With r²SCAN, we obtain for Pd<sub>7</sub>Sr<sub>2</sub> in R-3m, no. 166 an E<sub>f</sub> of -0.49 eV per atom.
Calculations on BaPdS2 in Cmcm with r2SCAN+rVV10 yield a D<sub>calc</sub> of 5.05 g/cm^3, an energy above the convex hull of competing phases of 17 meV atom⁻¹ and a cohesive energy of 4.63 eV per atom.